Computed values

Task: estimate the RPBE ΔSCF on r2SCAN+rVV10 geometries result for a Cl atom (bonded to Si and Co of the surface) of reacted SiH3Cl (split into SiH3 (on Co and Si) and Cl (on Co and Si)) on Si-terminated bare CoSi2(111) surface (outermost trilayer Si-Co-Si) (coverage 0.91 per nm²) (remark: not checked against measurements; other products may be lower).
Answer: BE(Cl 2p3/2) + Φ(adsorbate-free surface) − BE(Cl 2p3/2, Cl bonded to Si in SiH3Cl gas) -2.33 eV

Task: estimate the r2SCAN result for substitutional Zr solute on the Ru site at a coherent (111) twin boundary in Ru in Fm-3m (remark: this method missed its lab check).
Answer: Δγ per 1% of sites (dilute random solution estimate) -1.6 mJ/m²

Q: What does HSE06 (relaxed in HSE06) give for an O vacancy capturing one H in amorphous Ga-Zn-O (Ga:Zn = 2:1) (remark: a learned potential made the glass; not checked against measurements)?
A: The standard deviation among sites of the energy per H to fill the vacancy from gaseous H2, empty vacancy at q = 0, filled vacancy at q = +1, Fermi level at the conduction band edge is 0.36 eV and the standard deviation among sites of the energy per H to fill the vacancy from gaseous H2, empty vacancy at q = +2, filled vacancy at q = +1, Fermi level at the conduction band edge is 0.50 eV.

Q: What does optB88-vdW//r2SCAN+rVV10 give for the reaction Ru(tmm)(CO)3 → Ru(tmm)(CO)2* + CO* (and then CO leaves to the gas; Ru(tmm)(CO)3 = tricarbonyl(trimethylenemethane)ruthenium) on amorphous-like RuO2 layer on Ru(0001) with 3.8 surface OH per nm² (modelling Ru's native oxide) (1.57 nm² cell) (remark: r2SCAN+rVV10 missed its lab check on barriers; its electronic state is in doubt; one patch of a glass that a learned potential made)?
A: The E_TS relative to the separated reactants is 0.22 eV.